| compound | system | theory | remark | thermodynamic threshold (T = 0 K) [eV] |
|---|---|---|---|---|
| gas-phase ion-pair formation e⁻ + Sn(NMe2)4 → Sn(NMe2)3⁺ + NMe2⁻ + e⁻ | - | B2GP-PLYP-D3(BJ)//ωB97X-D3(BJ) | not checked against measurements | 8.16 |
| EI fragmentation CH + e⁻ → H⁺ + C + 2e⁻ in the gas phase | - | r2SCAN-D4//ωB97X-D3(BJ) | not checked against measurements | 16.94 |
| dissociative ionization of gaseous NiPr₂ into (CH₃)₂CHNC(CH₃)₂ + H⁺ + 2 e⁻ by electron impact | parent molecule: diisopropylaminyl radical | CCSD(T)//ωB97X-D3(BJ) | not checked against measurements | 14.78 |
| gas-phase dissociative ionization e⁻ + AlH2(NHMe) → AlH2⁺ + NHMe + 2 e⁻ | - | ωB97M-V//ωB97X-D3(BJ) | not checked against measurements | 11.36 |
| gas-phase dissociative electron attachment e⁻ + MgH(NHMe) → Mg(NHMe)⁻ + H | - | CCSD(T)//ωB97X-D3(BJ) | not checked against measurements | 1.87 |
| electron-induced heterolytic cleavage MoO₂ClI → MoO₂Cl⁺ + I⁻ in the gas phase | - | CCSD(T)//ωB97X-D3(BJ) | not checked against measurements; some of this molecule's thresholds have a large triples correction | 9.20 |
| the gas-phase dissociative electron attachment e⁻ + AlF3(NHMe2) → AlF2(NHMe2)⁻ (as loosely held pieces) + F | - | r2SCAN-D4//ωB97X-D3(BJ) | not checked against measurements | 6.27 |
| gas-phase dissociative electron attachment e⁻ + RhMeCl2 → RhCl2 + CH3⁻ | - | ωB97M-V//ωB97X-D3(BJ) | not checked against measurements; a ground state's spin is unsure | 1.80 |
| dissociative ionization of gaseous BCl₂(OH₂) into BCl(OH₂) + Cl⁺ + 2 e⁻ by electron impact | - | PBE0-D3(BJ)//ωB97X-D3(BJ) | not checked against measurements; a ligand is only loosely held, with no true bond | 16.98 |
| electron-induced heterolytic cleavage ReH₄ → ReH₃⁺ + H⁻ in the gas phase | - | CCSD(T)//ωB97X-D3(BJ) | not checked against measurements | 9.73 |
| gas-phase DEA reaction NF₂Cl + e⁻ → NF₂ + Cl⁻ | - | ωB97M-V//ωB97X-D3(BJ) | not checked against measurements | -2.09 |
| the gas-phase dissociative ionization e⁻ + ZrCpMe2 → ZrCpMe + CH3⁺ + 2 e⁻ | - | PBE0-D3(BJ)//ωB97X-D3(BJ) | not checked against measurements | 12.88 |
| dissociative ionization of gaseous TaCl₄(OSiH₃) by electron impact to give TaCl₄, rearranged SiH₃O⁺ and 2 outgoing electrons | - | PBE0-D3(BJ)//ωB97X-D3(BJ) | not checked against measurements | 10.89 |
| electron-impact ion-pair formation from gas-phase Fe(C₂H₄)(CO)₃ producing Fe(C₂H₄)(CO)₂⁻ and CO⁺ | - | B2GP-PLYP-D3(BJ)//ωB97X-D3(BJ) | not checked against measurements; a ground state's spin is unsure; spin-contaminated | 14.06 |
| the gas-phase dissociative electron attachment e⁻ + SnMe(SiH3) → SnMe + SiH3⁻ | - | B2GP-PLYP-D3(BJ)//ωB97X-D3(BJ) | not checked against measurements | 0.96 |
| dissociative electron attachment to gas-phase ZrHCl₃ yielding ZrCl₃⁻ + H | - | CCSD(T)//ωB97X-D3(BJ) | not checked against measurements; a ground state's spin is unsure | 1.48 |